Calculated properties

H abstraction from adsorbed cyclo[C(CCH$_2$)CHCHCHCH] giving adsorbed cyclo[C(CCH$_2$)CCHCHCH] and adsorbed H on Ru/Si-terminated CsCl-type RuSi(110) | harmonic transition-state theory on optB88-vdW//rev-vdW-DF2 (remark: the same calculation in rev-vdW-DF2 missed its lab check on barriers; the barrier may be too low, as DFT didn't follow the whole path) | log10 of the forward rate constant in s⁻¹ (200 °C) 5.4 | log10 of the forward rate constant in s⁻¹ (300 °C) 6.9 | log10 of the forward rate constant in s⁻¹ (400 °C) 8.0 | log10 of the backward rate constant in s⁻¹ (300 °C, per site at unit coverages) 3.8 | log10 of the reaction probability per collision from the gas (300 °C) 0.0
amorphous InGaZnO4, O atom (bonded to 3 In and 1 Zn; 3.64 Å from the defect) at interstitial H (charge -1; as a hydroxyl; nearest metals Ga at 2.3 Å, Ga at 2.4 Å, Zn at 2.4 Å, In at 2.6 Å and Zn at 2.7 Å) | r²SCAN (remark: not checked against measurements; a learned potential made the glass; it may ionize in a larger cell; metals trap two of the electrons, and in HSE06 such forms are almost never as stable as charge +1; includes a lasting rearrangement of the glass; without the cell's charged background, about 0.2 eV higher per unit of positive charge; with the core hole its sign may differ) | initial-state O 1s binding-energy shift (relative to its element's mean in the defect-free film) -0.01 eV | initial-state O 1s binding-energy shift (relative to the same atom without the defect) 0.02 eV
GaFCl + F⁺ + 2e⁻ channel in the electron ionization of gas-phase GaF$_2$Cl | r2SCAN-D4//ωB97X-D3(BJ) (remark: not checked against measurements) | thermochemical threshold energy at 0 K 22.60 eV
α-cristobalite SiO2(101) with 4.9 single silanols per nm², band of the Si-O stretch of O bonded to Hf and Si (mixed with the Hf-O stretch of O bonded to Hf and Si; one mode per cell) at the reacting site before the step O-HfCl3* + H2S → O-HfCl2(SH)* + HCl (earlier: HfCl4 binds at O-H and loses Cl as HCl), 1.6 nm² cell | r2SCAN+rVV10 | mean length of the stretching bonds 1.620 Å | Cartesian force constant between the bond's two atoms (along the bond) 23.5 eV/Å² | share of the named motion in the band 54 %
the gas-phase reaction IrHBr2 → IrBr + HBr | PBE0-D3(BJ) (remark: not checked against measurements; spin-orbit coupling is treated only roughly) | reaction enthalpy at 298 K 261.8 kJ/mol | reaction entropy at 298 K and 1 bar 126 J/(mol K)
initially bare Cu(111), after adsorbing 1.5 N per nm², reaction NH3(g) → N(surface) + 3/2 H2(g), 0.66 nm² cell | r2SCAN+rVV10 (remark: this method missed its lab check) | mean reaction energy (from zero up to this coverage) 2.21 eV
gas-phase ion-pair formation e⁻ + MoCp(CO) → Mo(CO)⁺ + Cp⁻ + e⁻ | PBE0-D3(BJ)//ωB97X-D3(BJ) (remark: not checked against measurements; a ground state's spin is unsure) | thermochemical threshold energy at 0 K 8.71 eV
Mo–(cyclic CCHCHCHCH) fragment on the Mo(110) surface | r2SCAN+rVV10//rev-vdW-DF2 (remark: the same calculation in rev-vdW-DF2 missed its lab check) | formation energy (against Mo(s), CH4(g) and H2(g)) 5.72 eV
bare TiN(100), ordered monolayer of the amine C18H39N (R-NH2 → RNH2*, R = octadecyl), 4.48 molecules per nm², 2 per cell | rev-vdW-DF2 (remark: this kind of calculation missed its lab check) | monolayer thickness (from the uncoated surface's top atom to the molecules', not counting H) 20.4 Å
LuB12 (Fm-3m), r2SCAN structure | r2SCAN + Boltzmann transport with a constant mean free path (remark: this method missed its lab check) | apparent carrier density from the size of the mean Hall coefficient at 295 K 1.34 ×10²² cm⁻³ | Hall mobility at 295 K per nm of mean free path 2.53 cm²/(V s)
HfO2/SiO2 on Si(001) (model 2), Si atom (bonded to 1 H at 1.49 Å, 1 O at 1.64 Å and 2 Si at 2.33 Å; 0.5 Å into the Si from the Si/SiO2 interface at the channel's lower face) in a stack | HSE06 ΔSCF (remark: atoms' shifts narrowly missed their lab check; one small model of the interface; the frozen core made Si's shifts 12% too large in test molecules) | core-level Si 2p binding-energy shift (relative to the mean line inside the Si) 0.93 eV
Al(C$_2$H$_5$)(CH$_3$) adsorbate on Al$_3$Ta(110), Al-terminated | r2SCAN+rVV10//rev-vdW-DF2 (remark: the same calculation in rev-vdW-DF2 missed its lab check) | formation energy (against Al(s), CH4(g) and H2(g)) 1.56 eV